| compound | theory | remark | electron barrier height [eV] | hole barrier height [eV] |
|---|---|---|---|---|
| rutile RuO$_2$(100) on tetragonal TeO$_2$(101) | r2SCAN+rVV10 with HSE06 band edges | this method failed a lab check: a barrier's change between two metals on one substrate | 2.18 | 1.95 |